Computed values

When orthorhombic Ni<sub>2</sub>RhNb in Pmmn is calculated with r2SCAN+rVV10, the E<sub>f</sub> is -0.4 eV per atom.

Measurements on ZnTiO3 (R-3) find a formation enthalpy of -309.1 kcal/mol (298 K). When ilmenite-type ZnTiO3 in R-3 is calculated with r²SCAN, the E<sub>f</sub> is -2.7 eV per atom.

When monoclinic Zn<sub>2</sub>HgSeTe<sub>2</sub> in Cm is calculated with LDA (remark: doubtful: it includes the strain energy of another functional's geometry), the E<sub>f</sub> is -0.3 eV per atom.

We ran LDA on monoclinic Zn<sub>2</sub>HgSe<sub>3</sub> in Cc (remark: doubtful: it includes the strain energy of another functional's geometry) and found that its E<sub>f</sub> is -0.4 eV per atom.